Calculated properties

Task: estimate the r2SCAN result for PaGe2 [Cmmm, no. 65].
Answer: density 9.83 g/cm³, energy above competing phases -38 meV/atom, cohesive energy 5.16 eV/atom and states at Fermi level 0.99 per eV per atom

Task: estimate the r2SCAN result for Ti2WB4 [Imm2, no. 44].
Answer: density 8.06 g/cm³, energy above competing phases 23 meV/atom, cohesive energy 6.95 eV/atom and states at Fermi level 0.11 per eV per atom

Q: What does r2SCAN give for Fe8Co3Ga [P4/mmm]?
A: The density is 8.17 g/cm³, the energy above competing phases is 32 meV/atom, the cohesive energy is 4.66 eV/atom and the states at Fermi level is 0.35 per eV per atom.

Q: What does r2SCAN give for Ba3Pb3Ti5SnO18 [Cm, no. 8]?
A: The density is 7.13 g/cm³ and the cohesive energy is 5.89 eV/atom.

Q: What does r2SCAN give for Ca3AlSb3 [Pnma, no. 62]?
A: The density is 4.10 g/cm³, the energy above competing phases is -15 meV/atom and the cohesive energy is 3.52 eV/atom.
In the lab, it shows a density of 4.14 g/cm³ (orthorhombic, calculated from X-ray cell).

Q: What does r2SCAN give for Li2In3Sn3 [R-3m, no. 166]?
A: The density is 5.36 g/cm³, the energy above competing phases is 38 meV/atom, the cohesive energy is 2.69 eV/atom and the states at Fermi level is 0.18 per eV per atom.

Task: estimate the r2SCAN result for BaMg2Si2O7 [Pnma, no. 62].
Answer: density 3.68 g/cm³, energy above competing phases 32 meV/atom and cohesive energy 6.01 eV/atom

Task: estimate the r2SCAN+rVV10 result for CsNdO2 [P63/mmc].
Answer: density 6.44 g/cm³ and energy above competing phases -80 meV/atom
Measurements on CsNdO2 (β-RbScO2 type, P-6m2) find a density of 6.28 g/cm³ (powder).

Q: What does r2SCAN give for ScWB4 [Cmmm, no. 65]?
A: The density is 7.61 g/cm³, the energy above competing phases is 126 meV/atom, the cohesive energy is 6.72 eV/atom and the states at Fermi level is 0.07 per eV per atom.

Task: estimate the r2SCAN result for NiSi3P4 [Pmn21, no. 31].
Answer: density 3.20 g/cm³, energy above competing phases -11 meV/atom and cohesive energy 4.32 eV/atom

Task: estimate the r2SCAN result for Fe4Co8Ga3Ge [R-3m, no. 166].
Answer: density 8.87 g/cm³, energy above competing phases -1 meV/atom, cohesive energy 4.55 eV/atom and states at Fermi level 0.26 per eV per atom

Q: What does r2SCAN give for Ge4W3N9 [P-6m2]?
A: The density is 8.88 g/cm³, the energy above competing phases is 26 meV/atom, the cohesive energy is 5.48 eV/atom and the states at Fermi level is 0.08 per eV per atom.